Calculated properties

optB86b-vdW gives BeZn5S4Se2 [P3m1] (remark: doubtful: it includes the strain energy of another functional's geometry) a formation energy of -0.85 eV/atom.